{"compound": "Re2FeAl intermetallic", "space_group": "Pmmm", "method": "PBEsol", "computed energy band gap [eV]": 0.00}
{"compound": "Rb2Ag2ThO4", "space_group": "C2/m", "system": "on the lattice of Rb2Na2ThO4", "method": "PBEsol", "remark": "without LO-TO splitting", "top zone-centre optical mode [1/cm]": 518}
{"compound": "NaTaN2", "space_group": "R-3m", "system": "at 2.5 GPa", "method": "WC", "computed lowest direct bandgap [eV]": 1.878}
{"compound": "NbMo2Se2Te4", "space_group": "P3m1", "system": "-4.5% equibiaxial strain in (0001), other strain components zero", "method": "optB88-vdW", "electronic density of states near the Fermi level (within about 0.2 eV) [states/eV per atom]": 0.394}
{"compound": "Ba2Li3Ge", "space_group": "R-3m", "method": "HSE06", "remark": "doubtful: it relaxed to a cell whose proportions differ from the given one's by over 8%", "volume per atom [Å³/atom]": 29.9}
{"compound": "TaTiSi2As2", "space_group": "P4mm", "system": "in the unit cell of TaVSi2As2", "method": "PBEsol", "phonon contribution to the basal-plane electrical resistivity at room temperature [micro-ohm cm]": 15.07, "phonon-limited resistivity along the c axis at room temperature [micro-ohm cm]": 60.15, "electron-phonon coupling strength λ": 0.302, "electron mean free path at room temperature [nm]": 11.16}
{"compound": "sodium silver sulfide (NaAgS)", "space_group": "P4/nmm", "method": "PBEsol", "single-crystal elastic constant C33 [GPa]": 80.83, "single-crystal elastic constant C44 [GPa]": 18.94, "polycrystalline Poisson's ratio ν (Hill average)": 0.305, "longitudinal sound velocity vl (polycrystalline) [km s⁻¹]": 4.066, "transverse acoustic velocity vT in polycrystalline form [km s⁻¹]": 2.154, "θD from elastic constants [K]": 268.0}
{"compound": "VRu intermetallic", "space_group": "P4/mmm", "method": "r²SCAN", "density ρ [g cm⁻³]": 9.477, "average nearest-neighbor distance [Å]": 2.586, "a-axis length [Å]": 2.981, "c lattice constant [Å]": 2.997, "mean Ru-site bond distance (CN = 12) [Å]": 2.718, "measured": "a = 2.96, c = 3.09 Å (tetragonally distorted CsCl type)"}